Computed values

crystal; case; theory; remark; result
a shorted capacitor of wurtzite Zn0.67Mg0.33O (0001) between Al-ended IrAl(001) electrodes; 8 cation planes thick, ordered alloy with zigzag chains of the rarer cation, CsCl-type IrAl strained to fit the film, single domain; PBEsol with a finer k-mesh on r2SCAN+rVV10 geometries; "the same calculation in HSE06 missed its lab check; the electrode is strained by up to 6.2%; an interface reacted; a band edge is near the Fermi level in r2SCAN+rVV10, so carriers may spill into the film"; "electron barrier height for polarization directed away from the interface -0.94 eV; conduction-band offset from the electrode Fermi level (P toward the interface) -0.39 eV; hole SBH at the interface on the tail side of the polarization vector 2.54 eV; Φp (P pointing toward the interface) 1.99 eV"
TiSi2O6 glass; reaction Si-O + H2O → Si-OH + H-O of one molecule with one Si-O bond, one 1.64 Å bond screened for low product energy, nearest neighbours 4 O for the attacked Si and 1 Si plus 1 Ti for the leaving O, whose bond angle is 140°; rev-vdW-DF2 on r2SCAN+rVV10 geometries; "barely checked against measurements; a learned potential made the glass; probably about 0.2 eV too low, to judge by coupled cluster on molecules; the search is unsure in glasses with a metal"; reaction barrier measured from the free molecule and the empty glass 0.19 eV
a-InGaZnO (In:Ga:Zn = 4:1:1); "O atom (bonded to 4 In; 3.36 Å from the defect) at an O vacancy with one H 2.6 Å away (charge -1; as H on metal; the missing O was bonded to 3 In and 1 Zn; the metals nearest to the vacant site are Ga at 1.7 Å, In at 1.7 Å, In at 2.5 Å, In at 2.9 Å and Zn at 3.2 Å)"; DFT (r2SCAN); "not checked against measurements; a learned potential made the glass; metals trap two of the electrons, and in HSE06 such forms are almost never as stable as charge +1; without the cell's charged background, about 0.2 eV higher per unit of positive charge; with the core hole its sign may differ"; "initial-state chemical shift of the O 1s binding energy from its mean in the defect-free film -0.24 eV; ΔEB(O 1s, initial state) with respect to the same site in the defect-free cell 0.00 eV"
bare Ru(0001); N atom (bonded to O and Co, and to 2 Ru of the surface) of intact adsorbed Co(CO)3(NO), coverage 0.99 per nm²; RPBE ΔSCF on r2SCAN+rVV10 geometries; "not checked against measurements; partly dissociated, with a bond stretched by over 18%"; N 1s BE shift (adsorbate-free surface WF added, ref. N bound to O and Co in Co(CO)3(NO) gas) -4.42 eV
In6 cluster on Pt(111); minimum-energy surface-parallel geometry; r2SCAN+rVV10; the program warned about an electronic state; "shortest intracluster In–In distance 3.19 Å; nearest-neighbour distance to surface Pt 2.66 Å; Bader charge transfer from the cluster to the support (positive when the cluster loses electrons) 3.07 e; μ_spin(cluster), Hirshfeld 0.0 μB; cluster–substrate binding energy excluding the relaxation of the detached cluster (positive = bound) 17.70 eV"
Rh(cyclo[CH2CH2CHCHCH2CHCHCH])(C5H4Et)/Rh(100); -; rev-vdW-DF2; "this method missed its lab check; a bond is so stretched that an adsorbate may be little more than its pieces"; formation energy with Rh(s), CH4(g) and H2(g) as reference states 11.57 eV
Ge(100)-(2×1)-H with H–Ge–Ge–H dimers, after uptake of 18.8 O per nm²; removal of one surface atom as GeO(g), simulation cell with a 1.28 nm² cross-section parallel to the surface; r2SCAN+rVV10; "not checked against measurements; a rebuilt layer, which a real surface needn't reach; an upper bound"; lowest-energy removal cost among the sites examined, any ligands taken off the surface 4.02 eV
C_Si–H complex near the interface between SiO2 and the polar faces of 4H-SiC; 3.8 Å from the SiO2/4H-SiC(000-1) C-face interface (interface 2), on the 4H-SiC side; hybrid DFT (HSE06); "one site in one model; not checked against measurements"; Eb vs. free H atom (EF = Ec of 4H-SiC, > 0 if bound) 2.31 eV
fluorinated wurtzite ZnO(10-10), with 11.9 F per nm²; ligand transfer F* + Al(CH3)2(OCH3) → OCH3* + AlF(CH3)2, which hands OCH3 to a top Zn atom (originally bonded to 4 F and 1 O), 1.34 nm² cell; RPBE//r2SCAN+rVV10; "r2SCAN+rVV10 missed its lab check on barriers; a higher saddle may lie on the way; a lower path may exist; other bonds change too; the surface is metastable, as it has a lower form"; "reverse barrier from the adsorbed products 2.59 eV; overall activation barrier including product desorption (maximum energy increase from any state to a subsequent one) 2.36 eV"
reaction Ir(EtCp)(chd)* → Ir(cyclo[CH2CHCHCHCHCH])(EtCp)* + H* on Ir(100); chd: 1,3-cyclohexadiene; optB88-vdW//rev-vdW-DF2; the same calculation in rev-vdW-DF2 missed its lab check; TS energy vs. gas-phase reactant -0.97 eV
4H-carborundum; S incorporated on the C sublattice paired with the N interstitial, hexagonal C site, spin moment 1 μB in charge state 0 and 0 μB in charge state -1, metastable in charge state -1; hybrid DFT (HSE06); "one charge is never the lowest (negative U); one charge would lose its carrier to a band; such energies were too low in their lab check"; "vertical electron photoionization energy of the defect in charge state -1 0.36 eV; vertical photoluminescence energy for hole capture at charge -1 2.78 eV"
a-GaZnO (Ga:Zn = 5:1); "Ga atom (bonded to 4 O; 3.89 Å from the defect) at interstitial H (charge -1; as H on metal; nearest metals Ga at 1.6 Å, Ga at 2.6 Å, Ga at 2.7 Å, Ga at 2.8 Å and Zn at 2.9 Å)"; DFT (r2SCAN); "not checked against measurements; a learned potential made the glass; usually not the lowest form at this charge; without the cell's charged background, about 0.2 eV higher per unit of positive charge; with the core hole its sign may differ"; "initial-state chemical shift of the Ga 1s binding energy from its mean in the defect-free film -0.10 eV; ΔEB(Ga 1s, initial state) with respect to the same site in the defect-free cell -0.07 eV"